{"formula": "Ga2HgBr8", "sg": "C2/m, #12", "xc": "r2SCAN+rVV10 shifted to the HSE06 gap", "refractive index at 589 nm for light polarized along b": 1.97, "refractive index n at 43° from [100] (λ = 589 nm)": 2.04, "principal refractive index at 589 nm (axis inclined 40° to c)": 2.07}
{"formula": "tavorite-type FeSO5H", "sg": "C2/c, #15", "experiment": "FeSO5H (phase not stated): refractive index = 1.783 (at 589 nm, least principal value), refractive index = 1.804 (at 589 nm, middle principal value)", "xc": "r2SCAN+U shifted to the HSE06 gap", "refractive index along a* (λ = 589 nm)": 1.82, "refractive index at 589 nm for light polarized along b": 1.86, "n (E ∥ c, λ = 589 nm)": 1.90}